First-principles data

| formula | case | functional | remark | result |
|---|---|---|---|---|
| Ru₆₅Ta₃₅ (amorphous) | melt-quench model | PBEsol | a learned potential made the glass | shortest distance from Ta to the nearest Ta 2.68 Å; shortest distance from Ta to the nearest Ru 2.39 Å; shortest distance from Ru to the nearest Ru 2.34 Å |
| H2O adsorbed on Rh(211) precovered with 1.7 hfac per nm² | 1.78 nm² cell, hfac: hexafluoroacetylacetonate | RPBE//rev-vdW-DF2 | the same calculation in rev-vdW-DF2 missed its lab check on clean surfaces; the layer rearranges into a lower form than its reference; the search may have missed a lower arrangement of the layer; the clean surface's cell may differ in width | change in adsorption energy from the clean surface (positive if weaker) -0.29 eV |